Simulation summary

## Cu2SiSe3 (Cmc21)
WC results
remark: doubtful: it includes the strain energy of another functional's geometry
energy of formation: -0.17 eV/atom